{"compound": "Na₂CaVCl₆", "space_group": "R3", "method": "r2SCAN+U", "total magnetic moment per atom [μ_B/atom]": 0.3}
{"compound": "CuCo(PO₄)₂", "space_group": "P2₁/m", "method": "r2SCAN+U shifted to the HSE06 gap", "n(589 nm) at 24° from the a axis": 1.89, "index of refraction for b-polarized light (589 nm)": 2.28, "refractive index at 589 nm at 30° to the c axis": 3.25}
{"compound": "LaCoRuB₂", "space_group": "I4̄m2", "method": "DFT-r2SCAN", "remark": "metallic, and in good metals electrons carry most of the heat", "electronic thermal conductivity from the Wiedemann–Franz law at 300 K [W/m·K]": 26, "Pugh's ratio B/G": 1.96, "longitudinal elastic wave velocity (vl) [km/s]": 5.51, "vt [km/s]": 3.04, "average sound velocity [km/s]": 3.39, "ΘD [K]": 413, "κ_min [W/m·K]": 1.1}
{"compound": "NbFe₄Pd", "space_group": "F4̄3m", "method": "DFT-r2SCAN", "average Bader volume of Nb [Å3]": 14.1, "average Bader volume of Fe [Å3]": 12.0, "average Bader volume of Pd [Å3]": 17.4}